{"compound": "wurtzite gallium mononitride", "space_group": "P63mc", "system": "complex of As at the N position and As at the N position (As_N–As_N), charge +1, spin 1/2, about Cs symmetry, nucleus: Ga with 4 N at 1.93 to 1.95 Å, 5.05 Å from the atom with the most spin, mean of 2 alike", "method": "HSE06", "remark": "the isotropic part lacks core polarization", "isotropic ⁶⁹Ga hyperfine coupling a [MHz]": 13.0, "axial ⁶⁹Ga hyperfine coupling b (A∥ = a + 2b) [MHz]": 2.80}